Relaxed structures from a DFT study of interstitial H near the interface of Al2O3 on Ge(001)

They can include metastable forms and reference structures, such as a clean host or a free molecule. Learned potentials proposed many of the starting structures, and made any amorphous part.

A periodic cell (Al52Ge96H5O90, charge +1), relaxed in r2SCAN:
243
Lattice="11.3521 0 0 0 11.3521 0 0.9681 0.4424 29.8057" pbc="T T T"
O 8.517 8.765 0.081
Ge 4.661 3.847 0.196
Ge 5.011 10.579 0.413
Ge 2.062 1.941 0.523
Ge 7.542 1.367 0.683
Ge 10.578 4.882 0.703
Ge 1.024 6.573 0.783
Ge 7.461 7.457 0.819
Ge 9.887 9.705 0.863
H 3.954 5.134 1.149
Ge 3.351 0.309 1.894
Ge 0.296 3.055 1.896
Ge 6.095 2.852 2.009
Ge 5.842 8.822 1.969
Ge 8.856 5.878 2.087
Ge 0.232 8.491 2.082
Ge 8.812 0.042 2.209
Ge 2.93 5.922 2.167
Ge 1.744 10.141 3.235
Ge 10.29 1.579 3.39
Ge 7.356 4.471 3.391
Ge 4.498 7.348 3.407
Ge 4.609 1.582 3.518
Ge 1.72 4.288 3.51
Ge 10.185 7.244 3.629
Ge 7.335 10.013 3.551
Ge 0.357 0.159 4.791
Ge 8.801 2.994 4.792
Ge 5.933 5.882 4.815
Ge 3.071 8.739 4.812
Ge 5.989 0.144 4.928
Ge 3.165 2.957 4.932
Ge 0.297 5.769 4.902
Ge 8.77 8.66 4.985
Ge 1.73 1.532 6.308
Ge 7.42 1.584 6.287
Ge 4.559 4.445 6.276
Ge 10.206 4.376 6.282
Ge 7.349 7.223 6.332
Ge 1.696 7.263 6.26
Ge 4.521 10.088 6.281
Ge 10.25 10.123 6.263
Ge 3.139 0.128 7.725
Ge 8.84 0.171 7.704
Ge 0.278 2.967 7.689
Ge 5.979 3.007 7.684
Ge 8.802 5.8 7.702
Ge 3.128 5.851 7.682
Ge 0.271 8.665 7.685
Ge 5.935 8.673 7.703
Ge 4.564 1.57 9.119
Ge 10.238 1.575 9.138
Ge 1.702 4.411 9.098
Ge 7.405 4.388 9.118
Ge 10.206 7.237 9.125
Ge 4.532 7.255 9.112
Ge 1.699 10.066 9.098
Ge 7.386 10.092 9.104
Ge 3.09 2.953 10.519
Ge 8.803 2.973 10.547
Ge 5.984 5.837 10.474
Ge 11.647 5.825 10.547
Ge 3.095 8.653 10.508
Ge 8.78 8.66 10.539
Ge 11.67 11.5 10.509
Ge 6.007 0.177 10.551
Ge 4.558 4.406 11.827
Ge 4.509 10.089 11.875
Ge 10.225 10.123 11.892
Ge 1.686 1.531 12.008
Ge 7.436 1.571 12.025
Ge 10.25 4.356 11.955
Ge 7.346 7.224 11.96
Ge 1.696 7.28 11.978
Ge 5.93 3.05 13.309
Ge 3.171 5.787 13.258
Ge 8.825 5.789 13.325
Ge 5.865 8.679 13.306
Ge 11.619 8.773 13.353
Ge 3.139 11.439 13.394
Ge 8.948 11.521 13.423
Ge 11.551 2.872 13.458
Ge 1.801 4.318 14.637
Ge 7.353 10.095 14.606
Ge 4.652 1.496 14.724
Ge 10.192 7.311 14.685
Ge 7.448 4.332 14.771
Ge 4.469 7.217 14.754
Ge 1.637 10.16 14.916
Ge 10.123 1.636 15.152
Ge 11.761 5.882 15.829
Ge 6.448 0.497 15.982
Ge 6.257 6.064 15.981
Ge 8.557 8.579 16.026
Ge 3.108 2.794 16.095
Ge 2.768 8.364 16.151
Ge 7.922 2.483 16.369
Ge 0.565 0.444 16.562
O 7.468 7.237 16.666
O 1.492 7.059 16.821
H 11.034 5.191 16.994
O 1.769 1.909 17.076
O 6.371 3.137 17.366
O 9.103 9.504 17.374
H 5.94 11.544 17.381
O 3.578 9.133 17.458
O 3.58 3.55 17.636
O 5.772 5.849 17.709
O 8.7 2.326 18.047
O 11.709 10.998 18.075
O 6.474 9.15 18.182
Al 5.244 4.224 18.386
Al 6.597 7.346 18.537
Al 1.838 3.141 18.561
Al 0.992 6.755 18.586
Al 4.781 9.174 18.677
O 1.682 5.082 18.804
Al 7.045 2.409 18.971
O 11.408 3.052 18.967
Al 8.347 9.367 18.98
O 5.771 1.275 19.212
O 1.274 8.323 19.186
O 10.75 6.204 19.324
O 8.136 7.572 19.383
Al 11.695 9.775 19.373
Al 9.866 2.214 19.522
O 5.056 7.673 19.564
O 6.607 3.951 19.721
O 4.361 4.767 19.82
O 10.06 9.159 19.828
O 4.452 10.391 19.914
Al 11.198 4.573 20.023
O 7.699 10.649 20.038
O 2.487 2.999 20.214
Al 6.016 11.288 20.21
O 8.104 1.879 20.335
Al 2.704 4.915 20.327
Al 9.783 7.43 20.318
O 10.259 0.686 20.54
O 9.765 3.731 20.67
O 1.353 10.691 20.685
Al 5.618 4.415 21.125
O 2.954 6.564 21.078
Al 3.09 10.468 21.072
O 1.055 4.956 21.28
Al 4.523 7.485 21.252
Al 8.547 11.656 21.332
Al 11.611 0.428 21.64
Al 8.403 3.112 21.592
O 5.65 6.113 21.691
O 11.168 7.375 21.716
O 8.775 6.962 21.807
Al 2.716 2.377 21.859
Al 1.395 6.606 21.921
O 3.439 0.641 22.012
O 3.508 8.983 21.988
O 6.253 11.509 21.988
O 4.565 3.283 22.051
O 6.241 8.502 22.103
O 0.956 1.882 22.314
O 7.258 4.194 22.338
Al 7.071 6.967 22.268
O 8.811 1.661 22.562
O 8.495 10.331 22.664
Al 10.036 7.089 23.045
Al 4.898 0.591 23.057
Al 6.754 9.866 23.093
O 11.26 10.868 23.144
O 2.57 3.236 23.487
O 1.719 6.695 23.586
Al 3.85 9.056 23.739
Al 4.292 3.448 23.796
O 7.395 6.425 23.94
O 5.105 10.369 23.87
Al 0.891 2.673 24.033
Al 9.744 10.234 23.96
Al 7.116 4.567 24.093
O 10.381 5.772 24.228
O 9.99 8.438 24.176
O 4.824 1.82 24.311
Al 8.859 1.818 24.271
O 10.289 2.873 24.432
O 4.439 7.592 24.369
O 5.308 4.754 24.517
Al 1.041 10.881 24.538
O 7.369 2.739 24.588
O 2.582 9.988 24.635
Al 12.129 5.905 24.715
O 7.146 9.117 24.825
O 1.31 1.203 25.035
O 9.024 11.556 24.997
O 0.868 4.219 25.175
Al 7.66 7.466 25.344
Al 9.937 4.384 25.389
Al 4.915 6.332 25.405
O 11.221 10.044 25.584
O 8.159 4.697 25.673
Al 10.726 8.236 25.935
Al 5.168 1.455 26.047
O 12.024 6.953 26.144
O 6.573 11.72 26.185
Al 7.3 3.231 26.338
Al 6.422 9.96 26.261
O 6.35 6.885 26.438
O 9.049 7.624 26.408
Al 3.251 10.11 26.354
O 3.725 0.545 26.45
O 2.767 3.052 26.616
Al 2.118 1.401 26.717
O 3.783 5.855 26.686
Al 8.391 11.667 26.732
O 5.641 2.968 26.836
Al 0.917 3.806 26.945
O 8.492 2.134 26.959
O 2.774 8.472 26.965
O 4.891 9.573 26.977
O 10.457 4.027 27.05
O 1.702 10.939 27.226
Al 2.16 6.799 27.254
O 7.912 9.95 27.327
Al 11.269 10.553 27.426
O 11.949 2.135 27.485
Al 3.484 4.31 27.537
O 9.985 11.724 27.581
O 10.718 8.887 27.661
Al 10.148 2.254 27.76
O 1.804 5.044 27.853
Al 8.985 8.656 27.93
Al 6.435 6.794 28.228
Al 3.919 8.576 28.42
O 6.396 5.096 28.705
O 8.013 7.449 28.897
H 5.548 10.542 28.857
O 2.625 1.327 29.01
O 2.575 7.281 28.971
Al 2.155 11.002 28.987
H 10.972 5.053 29.131
O 5.256 7.688 29.055
O 4.014 3.734 29.299
O 11.785 10.777 29.304
O 9.647 2.584 29.444
O 3.318 9.876 29.454
O 7.29 0.793 29.673

A periodic cell (Al52Ge96H5O90, charge +1), relaxed in r2SCAN:
243
Lattice="11.3521 0 0 0 11.3521 0 0.9681 0.4424 29.8057" pbc="T T T"
O 8.534 8.768 0.089
Ge 4.13 4.595 0.278
Ge 5.027 10.59 0.431
Ge 2.077 1.993 0.521
Ge 7.545 1.379 0.686
Ge 10.586 4.875 0.728
Ge 1.022 6.578 0.798
Ge 7.473 7.468 0.83
Ge 9.901 9.716 0.871
H 5.011 3.446 1.245
Ge 3.384 0.351 1.9
Ge 0.301 3.043 1.918
Ge 5.857 8.825 1.988
Ge 2.983 5.848 2.073
Ge 8.868 5.88 2.101
Ge 0.252 8.504 2.086
Ge 8.818 0.048 2.216
Ge 6.203 2.808 2.179
Ge 1.782 10.146 3.233
Ge 10.307 1.563 3.41
Ge 4.517 7.295 3.372
Ge 1.757 4.273 3.498
Ge 7.423 4.475 3.467
Ge 4.652 1.539 3.589
Ge 10.217 7.239 3.633
Ge 7.363 10 3.567
Ge 0.385 0.143 4.8
Ge 8.853 2.98 4.839
Ge 5.951 5.875 4.837
Ge 3.101 8.704 4.791
Ge 3.188 2.944 4.946
Ge 0.335 5.753 4.896
Ge 6.019 0.095 4.978
Ge 8.8 8.645 4.996
Ge 1.75 1.522 6.319
Ge 7.442 1.57 6.309
Ge 4.577 4.434 6.292
Ge 10.254 4.37 6.303
Ge 7.37 7.217 6.345
Ge 1.718 7.253 6.26
Ge 4.537 10.04 6.297
Ge 10.273 10.113 6.274
Ge 8.864 0.159 7.72
Ge 0.308 2.955 7.711
Ge 5.996 2.995 7.697
Ge 3.146 5.843 7.691
Ge 8.825 5.788 7.708
Ge 0.292 8.652 7.69
Ge 5.956 8.652 7.728
Ge 3.158 11.458 7.726
Ge 4.58 1.552 9.124
Ge 1.726 4.403 9.113
Ge 7.426 4.377 9.125
Ge 4.55 7.237 9.129
Ge 10.225 7.227 9.132
Ge 1.716 10.054 9.105
Ge 7.404 10.081 9.117
Ge 10.258 1.565 9.152
Ge 3.11 2.939 10.527
Ge 6.002 5.82 10.485
Ge 3.111 8.642 10.516
Ge 8.798 8.648 10.547
Ge 11.689 11.488 10.518
Ge 6.024 0.167 10.56
Ge 8.819 2.962 10.556
Ge 11.663 5.815 10.555
Ge 4.575 4.391 11.836
Ge 4.522 10.081 11.881
Ge 10.239 10.114 11.898
Ge 1.701 1.521 12.015
Ge 7.449 1.563 12.033
Ge 10.264 4.348 11.961
Ge 7.36 7.215 11.967
Ge 1.709 7.272 11.985
Ge 5.942 3.038 13.32
Ge 3.185 5.777 13.261
Ge 8.837 5.78 13.331
Ge 5.877 8.67 13.31
Ge 11.63 8.764 13.359
Ge 3.151 11.43 13.4
Ge 8.962 11.513 13.427
Ge 11.563 2.863 13.462
Ge 1.812 4.31 14.638
Ge 7.364 10.089 14.607
Ge 4.66 1.487 14.734
Ge 10.201 7.304 14.69
Ge 7.455 4.329 14.776
Ge 4.475 7.212 14.756
Ge 1.643 10.155 14.918
Ge 10.129 1.633 15.153
Ge 11.77 5.873 15.829
Ge 6.46 0.489 15.987
Ge 6.261 6.06 15.982
Ge 8.563 8.572 16.028
Ge 3.112 2.788 16.098
Ge 2.77 8.359 16.151
Ge 7.923 2.482 16.369
Ge 0.566 0.442 16.561
O 7.471 7.233 16.668
O 1.495 7.055 16.821
H 11.042 5.181 16.994
O 1.768 1.908 17.078
O 6.365 3.138 17.364
O 9.101 9.503 17.376
H 5.96 11.532 17.387
O 3.573 9.132 17.46
O 3.577 3.551 17.637
O 5.77 5.849 17.708
O 8.695 2.328 18.046
O 11.704 10.997 18.075
O 6.47 9.149 18.179
Al 5.237 4.225 18.385
Al 6.592 7.345 18.536
Al 1.831 3.144 18.559
Al 0.986 6.755 18.584
Al 4.778 9.174 18.676
O 1.676 5.083 18.802
Al 7.036 2.41 18.968
O 11.4 3.054 18.965
Al 8.338 9.368 18.979
O 5.759 1.28 19.212
O 1.264 8.323 19.185
O 10.742 6.205 19.322
O 8.13 7.573 19.382
Al 11.686 9.774 19.37
Al 9.858 2.216 19.519
O 5.051 7.674 19.564
O 6.6 3.953 19.721
O 4.354 4.773 19.817
O 10.051 9.162 19.829
O 4.444 10.392 19.912
Al 11.189 4.574 20.021
O 7.687 10.651 20.034
O 2.48 3.002 20.211
Al 6.005 11.293 20.208
O 8.095 1.88 20.33
Al 2.697 4.918 20.325
Al 9.774 7.431 20.316
O 10.248 0.687 20.534
O 9.756 3.732 20.668
O 1.343 10.692 20.682
Al 5.609 4.419 21.124
O 2.944 6.568 21.075
Al 3.081 10.47 21.068
Al 4.513 7.489 21.25
O 1.047 4.958 21.277
Al 8.536 11.658 21.326
Al 11.6 0.429 21.634
Al 8.391 3.115 21.587
O 5.639 6.117 21.692
O 11.157 7.378 21.715
O 8.762 6.969 21.805
Al 2.706 2.379 21.854
Al 1.385 6.608 21.917
O 3.427 0.644 22.008
O 4.554 3.288 22.048
O 3.498 8.986 21.987
O 6.24 11.512 21.986
O 6.226 8.507 22.104
O 0.943 1.886 22.303
O 7.249 4.199 22.336
Al 7.059 6.973 22.268
O 8.797 1.662 22.555
O 8.481 10.335 22.66
Al 10.021 7.098 23.042
Al 4.885 0.597 23.053
Al 6.74 9.873 23.091
O 11.245 10.871 23.137
O 2.555 3.241 23.479
O 1.709 6.696 23.582
Al 3.838 9.063 23.738
Al 4.277 3.455 23.792
O 7.381 6.432 23.942
O 5.092 10.376 23.871
Al 0.873 2.68 24.018
Al 9.729 10.242 23.954
Al 7.1 4.572 24.091
O 10.359 5.78 24.222
O 9.974 8.448 24.174
O 4.809 1.826 24.305
Al 8.843 1.819 24.263
O 10.27 2.877 24.419
O 4.429 7.604 24.376
O 5.292 4.764 24.51
Al 1.028 10.885 24.53
O 7.356 2.742 24.581
O 2.57 9.995 24.634
Al 12.108 5.914 24.707
O 7.131 9.126 24.826
O 1.293 1.209 25.021
O 9.009 11.56 24.994
O 0.84 4.224 25.156
Al 7.653 7.477 25.342
Al 9.917 4.386 25.376
Al 4.905 6.338 25.404
O 11.212 10.055 25.583
O 8.14 4.7 25.672
Al 10.713 8.254 25.932
Al 5.154 1.469 26.041
O 12.003 6.972 26.127
O 6.556 11.728 26.185
Al 7.284 3.229 26.332
Al 6.405 9.97 26.261
O 3.714 0.553 26.442
O 6.346 6.889 26.442
O 9.037 7.641 26.411
Al 3.238 10.12 26.354
O 2.743 3.059 26.585
Al 2.102 1.409 26.694
O 3.77 5.873 26.685
Al 8.377 11.674 26.731
O 5.621 2.988 26.813
Al 0.886 3.81 26.924
O 8.476 2.136 26.959
O 10.432 4.025 27.038
O 2.745 8.488 26.968
O 4.877 9.571 26.984
Al 2.129 6.814 27.244
O 1.696 10.961 27.228
O 7.897 9.961 27.329
Al 11.265 10.568 27.43
O 11.938 2.141 27.478
Al 3.44 4.322 27.506
O 9.974 11.73 27.579
O 10.714 8.902 27.66
Al 10.133 2.259 27.758
O 1.761 5.066 27.802
Al 8.982 8.678 27.932
Al 6.443 6.827 28.226
Al 3.883 8.583 28.42
O 6.307 5.187 28.866
O 8.004 7.483 28.901
H 5.562 10.526 28.886
O 2.644 1.359 29.021
O 2.554 7.275 28.969
Al 2.156 11.038 28.99
O 5.208 7.659 29.06
H 10.99 5.04 29.154
O 3.899 3.864 29.288
O 11.786 10.801 29.308
O 9.647 2.593 29.445
O 3.303 9.89 29.45
O 7.311 0.786 29.681

A periodic cell (Al52Ge96H5O90, charge +1), relaxed in r2SCAN:
243
Lattice="11.3521 0 0 0 11.3521 0 0.9681 0.4424 29.8057" pbc="T T T"
H 4.12 7.036 0.077
O 8.535 8.76 0.077
Ge 2.076 1.945 0.531
Ge 4.394 4.18 0.528
Ge 5.053 10.59 0.458
Ge 7.51 1.419 0.688
Ge 10.626 4.88 0.707
Ge 1.117 6.541 0.793
Ge 7.507 7.456 0.859
Ge 9.903 9.715 0.872
Ge 3.375 0.326 1.915
Ge 6.015 2.922 1.94
Ge 0.306 3.029 1.906
Ge 3.077 5.708 2.027
Ge 5.876 8.814 2.02
Ge 8.894 5.851 2.102
Ge 0.272 8.475 2.058
Ge 8.803 0.067 2.194
Ge 1.777 10.124 3.228
Ge 10.303 1.56 3.398
Ge 7.371 4.419 3.375
Ge 4.495 7.258 3.367
Ge 4.662 1.596 3.52
Ge 1.742 4.275 3.498
Ge 10.227 7.235 3.621
Ge 7.378 10.016 3.57
Ge 0.385 0.14 4.785
Ge 8.822 2.979 4.794
Ge 5.968 5.853 4.798
Ge 3.1 8.691 4.78
Ge 6.006 0.133 4.932
Ge 3.188 2.944 4.925
Ge 0.332 5.753 4.893
Ge 8.809 8.645 4.984
Ge 1.754 1.519 6.301
Ge 7.44 1.571 6.289
Ge 4.583 4.433 6.269
Ge 10.233 4.362 6.271
Ge 1.722 7.247 6.255
Ge 7.373 7.205 6.317
Ge 4.54 10.055 6.26
Ge 10.279 10.112 6.264
Ge 8.862 0.159 7.702
Ge 0.3 2.953 7.683
Ge 5.996 2.994 7.682
Ge 3.153 5.837 7.678
Ge 8.825 5.784 7.692
Ge 0.296 8.649 7.681
Ge 5.958 8.655 7.691
Ge 3.161 11.456 7.709
Ge 4.581 1.55 9.109
Ge 10.258 1.564 9.135
Ge 1.723 4.397 9.092
Ge 7.425 4.377 9.111
Ge 4.555 7.243 9.107
Ge 10.226 7.223 9.118
Ge 1.721 10.053 9.094
Ge 7.405 10.076 9.097
Ge 6.025 0.163 10.544
Ge 3.107 2.936 10.513
Ge 8.821 2.962 10.542
Ge 6.004 5.824 10.47
Ge 11.665 5.811 10.541
Ge 3.116 8.641 10.504
Ge 8.799 8.646 10.533
Ge 11.69 11.488 10.505
Ge 4.575 4.392 11.82
Ge 4.526 10.08 11.873
Ge 10.241 10.112 11.886
Ge 1.701 1.52 12.006
Ge 7.451 1.56 12.019
Ge 10.267 4.346 11.951
Ge 7.363 7.213 11.957
Ge 1.712 7.269 11.973
Ge 5.944 3.038 13.306
Ge 3.187 5.775 13.252
Ge 8.84 5.778 13.323
Ge 5.881 8.669 13.303
Ge 11.634 8.763 13.349
Ge 3.153 11.43 13.392
Ge 8.963 11.511 13.417
Ge 11.565 2.862 13.456
Ge 1.813 4.311 14.633
Ge 7.367 10.088 14.603
Ge 4.661 1.49 14.725
Ge 4.48 7.209 14.749
Ge 10.204 7.304 14.683
Ge 7.458 4.325 14.77
Ge 1.648 10.153 14.912
Ge 10.132 1.628 15.148
Ge 11.773 5.876 15.825
Ge 6.46 0.491 15.979
Ge 6.265 6.058 15.979
Ge 8.568 8.572 16.027
Ge 3.115 2.788 16.095
Ge 2.778 8.358 16.147
Ge 7.931 2.478 16.368
Ge 0.571 0.437 16.56
O 7.473 7.234 16.67
O 1.499 7.056 16.823
H 11.048 5.184 16.993
O 1.774 1.904 17.078
O 6.372 3.134 17.371
O 9.11 9.494 17.38
H 5.955 11.521 17.374
O 3.582 9.126 17.46
O 3.58 3.549 17.639
O 5.775 5.846 17.708
O 8.701 2.324 18.05
O 11.713 10.995 18.078
O 6.481 9.15 18.186
Al 5.244 4.223 18.384
Al 6.603 7.342 18.53
Al 1.84 3.138 18.558
Al 0.991 6.755 18.583
Al 4.787 9.173 18.675
O 1.678 5.081 18.808
Al 7.043 2.409 18.972
O 11.41 3.051 18.968
Al 8.343 9.366 18.982
O 5.764 1.284 19.228
O 1.271 8.32 19.194
O 10.749 6.206 19.329
O 8.135 7.57 19.39
Al 11.692 9.772 19.373
Al 9.866 2.216 19.518
O 5.061 7.671 19.562
O 6.611 3.954 19.726
O 4.361 4.769 19.82
O 10.058 9.161 19.836
O 4.452 10.389 19.916
Al 11.2 4.573 20.02
O 7.696 10.65 20.043
O 2.487 2.999 20.215
Al 6.013 11.291 20.214
O 8.102 1.879 20.338
Al 2.703 4.914 20.326
Al 9.78 7.43 20.321
O 10.258 0.689 20.538
O 9.766 3.732 20.669
O 1.351 10.691 20.689
Al 5.616 4.418 21.123
O 2.951 6.562 21.08
Al 3.089 10.468 21.07
Al 4.519 7.482 21.243
O 1.054 4.955 21.284
Al 8.551 11.658 21.329
Al 11.608 0.431 21.637
Al 8.402 3.115 21.59
O 5.645 6.115 21.699
O 11.165 7.376 21.725
O 8.769 6.964 21.815
Al 2.713 2.377 21.859
Al 1.392 6.604 21.922
O 3.435 0.641 22.015
O 3.509 8.98 21.986
O 6.242 11.502 21.997
O 4.567 3.286 22.052
O 6.232 8.503 22.118
O 0.955 1.883 22.319
O 7.265 4.203 22.344
Al 7.066 6.97 22.274
O 8.811 1.663 22.563
O 8.488 10.334 22.668
Al 10.031 7.091 23.05
Al 4.889 0.594 23.063
Al 6.746 9.876 23.093
O 11.243 10.878 23.143
O 2.569 3.24 23.486
O 1.717 6.696 23.589
Al 3.846 9.057 23.733
Al 4.29 3.454 23.794
O 5.095 10.373 23.886
Al 0.89 2.681 24.035
O 7.384 6.434 23.955
Al 9.733 10.237 23.964
Al 7.114 4.571 24.097
O 10.374 5.773 24.234
O 9.968 8.438 24.189
O 4.824 1.828 24.314
Al 8.861 1.818 24.271
O 10.287 2.879 24.436
O 4.428 7.607 24.407
O 5.305 4.761 24.518
Al 1.026 10.901 24.53
O 7.372 2.743 24.586
O 2.568 10.006 24.608
Al 12.124 5.905 24.715
O 7.132 9.128 24.838
O 1.31 1.217 25.042
O 9.009 11.556 25.003
O 0.874 4.222 25.179
Al 7.671 7.487 25.345
Al 9.932 4.386 25.396
Al 4.911 6.326 25.41
O 11.219 10.05 25.58
O 8.15 4.702 25.687
Al 10.724 8.241 25.943
Al 5.163 1.478 26.053
O 12.015 6.949 26.147
O 6.556 11.727 26.207
Al 7.302 3.223 26.334
Al 6.404 9.971 26.269
Al 3.218 10.144 26.314
O 3.724 0.554 26.439
O 9.043 7.633 26.431
O 6.357 6.892 26.46
O 2.779 3.073 26.645
Al 2.121 1.424 26.732
O 3.805 5.871 26.72
Al 8.384 11.671 26.746
O 5.642 2.994 26.83
O 2.701 8.504 26.935
O 8.494 2.136 26.958
Al 0.92 3.822 26.953
O 4.857 9.549 26.972
O 10.457 4.039 27.053
O 1.702 10.961 27.221
Al 2.159 6.795 27.251
O 7.896 9.95 27.338
Al 11.272 10.565 27.426
O 11.949 2.15 27.489
Al 3.503 4.316 27.595
O 9.984 11.728 27.577
O 10.727 8.898 27.66
Al 10.147 2.262 27.77
O 1.804 5.066 27.856
Al 8.996 8.68 27.956
Al 6.53 6.751 28.21
Al 3.834 8.651 28.335
O 6.209 5.225 28.927
O 8.02 7.459 28.915
H 5.564 10.52 28.924
O 2.643 1.343 28.997
O 2.703 7.26 28.957
O 5.312 7.824 29.006
Al 2.148 11.034 28.99
H 10.999 5.054 29.144
O 11.785 10.793 29.299
O 9.646 2.592 29.445
O 3.976 3.756 29.37
O 3.3 9.886 29.441
O 7.343 0.748 29.666
